First-principles data

formula	symmetry	functional	result
PdIr2Fe	R3m, No. 160	HSE06 hybrid DFT	computed band gap 0.00 eV
OsFeTlO6	P312, No. 149	r2SCAN+U	mean Bader basin volume (Tl) 16.4 Å³; mean Bader basin volume (Fe) 7.4 Å³; mean Bader basin volume (Os) 9.9 Å³; mean Bader basin volume (O) 12.5 Å³
Hf3Ru2Cu	P4/mmm	r2SCAN meta-GGA	field gradient Vzz (Cu) 0.86 ×10²¹ V/m²; field gradient's asymmetry (Cu) 0.00; quadrupole coupling size (Cu) 4.57 MHz; highest NQR line (Cu) 2.29 MHz
Fe4Sc3Ge2Si2	Immm, No. 71	r2SCAN meta-GGA	states at the Fermi level per eV per atom of its element (Sc 3d) 0.70; states at the Fermi level per eV per atom of its element (Fe 3d) 0.88; states at the Fermi level per eV per atom of its element (Ge 4s) 0.011; states at the Fermi level per eV per atom of its element (Ge 4p) 0.15; states at the Fermi level per eV per atom of its element (Si 3p) 0.17
SnCrPtO6	P4_2nm, No. 102	r2SCAN meta-GGA	field gradient Vzz (Cr) -7.48 ×10²¹ V/m²; field gradient's asymmetry (Cr) 0.36; quadrupole coupling size (Cr) 27.1 MHz; highest NQR line (Cr) 13.9 MHz; field gradient Vzz (Sn) 6.72 ×10²¹ V/m²; field gradient's asymmetry (Sn) 0.46
RhZrHf	P4/nmm, No. 129	r2SCAN meta-GGA	quadrupole coupling size (Zr) 11.7 MHz; highest NQR line (Zr) 3.52 MHz; field gradient Vzz (Rh) -2.00 ×10²¹ V/m²; field gradient's asymmetry (Rh) 0.00
GaCo2Ge	P4/mmm, No. 123	r2SCAN meta-GGA	states at the Fermi level 0.32 per eV per atom
Bi4GaLa2	P-4m2, No. 115	r2SCAN+rVV10	bulk modulus 54 GPa